Computed values

formula; space group; case; method; result
CoMoN2; #194; -; AM05; atomic volume 9 Å³/atom
HfCuZn4; #191; fixed HfPdZn4 cell; r²SCAN; "density of states N(E) averaged over approximately EF ± 0.2 eV 0.387 states/eV per atom; ħω_p (directional average) 5.795 eV; in-plane Drude plasma frequency 5.025 eV; unscreened plasma frequency along c 7.087 eV; direction-averaged ρλ 11.07 10⁻¹⁶ Ω m²; basal-plane ρλ 13.66 10⁻¹⁶ Ω m²"